{"formula": "AgYTeS", "sg": "R-3m", "xc": "r²SCAN+rVV10", "remark": "without LO-TO splitting", "highest zone-center phonon [cm-1]": 285}
{"formula": "VCu2Ba2F12", "sg": "P-1", "xc": "r²SCAN+U", "remark": "without LO-TO splitting", "highest zone-center phonon [cm-1]": 630}
{"formula": "Fe2Ca2O7", "sg": "Imma", "xc": "r²SCAN+U", "remark": "without LO-TO splitting", "highest zone-center phonon [cm-1]": 649}
{"formula": "LiH2C5O4", "sg": "P-1", "xc": "r²SCAN", "remark": "without LO-TO splitting", "highest zone-center phonon [cm-1]": 3212}
{"formula": "Sr3Al2P4", "sg": "C2/c", "xc": "r²SCAN", "remark": "without LO-TO splitting", "highest zone-center phonon [cm-1]": 410}
{"formula": "BiCoTeO6", "sg": "P-31c", "xc": "r²SCAN+U", "remark": "without LO-TO splitting", "highest zone-center phonon [cm-1]": 713}
{"formula": "Cs5As2Br12", "sg": "R-3m", "xc": "r²SCAN+rVV10", "remark": "without LO-TO splitting", "highest zone-center phonon [cm-1]": 218}
{"formula": "SbB3O6", "sg": "C2", "xc": "r²SCAN", "remark": "without LO-TO splitting", "highest zone-center phonon [cm-1]": 1480}
{"formula": "zuktamrurite (iron diphosphide)", "xc": "r²SCAN", "remark": "without LO-TO splitting", "highest zone-center phonon [cm-1]": 497}
{"formula": "CuK2P2O7", "sg": "P-421m", "xc": "r²SCAN", "remark": "without LO-TO splitting", "highest zone-center phonon [cm-1]": 1199}
{"formula": "Ti2MnF9", "sg": "C2/m", "xc": "r²SCAN+U", "remark": "has imaginary modes; without LO-TO splitting", "highest zone-center phonon [cm-1]": 686}
{"formula": "HgCu2O4", "sg": "I41/a", "xc": "r²SCAN", "remark": "without LO-TO splitting", "highest zone-center phonon [cm-1]": 692}
{"formula": "BaB4Se7", "sg": "Pmn21", "xc": "r²SCAN", "remark": "without LO-TO splitting", "highest zone-center phonon [cm-1]": 672}
{"formula": "Cs3SbO3", "sg": "P213", "xc": "r²SCAN+rVV10", "remark": "without LO-TO splitting", "highest zone-center phonon [cm-1]": 664}
{"formula": "LaBa3S4", "sg": "P2/c", "xc": "r²SCAN+rVV10", "remark": "without LO-TO splitting", "highest zone-center phonon [cm-1]": 241}
{"formula": "Al2Cu2Se3S", "sg": "C2", "xc": "r²SCAN", "remark": "without LO-TO splitting", "highest zone-center phonon [cm-1]": 411}